crystal  space group  case  theory  computed minimum vertical band gap [eV]
Ca3Ga2O6  I4/mmm, #139  (1 0 1)-oriented surface, 7.4 Å thick film  HSE06  3.724
ZnBi2F12  P-1, #2  -  HSE06+D3(BJ)  4.356